Simulation summary

Formula; System; Functional; Remark; Calculated bandgap (counting any defect levels) [eV]
layered hexagonal (held flat) Al0.75Sc0.25N with P on 8.33% of the anion sites; zero stress, one Al36Sc12P4N44 special quasirandom structure (SQS); HSE06 on r²SCAN+rVV10 geometries; this method missed its lab check; 2.10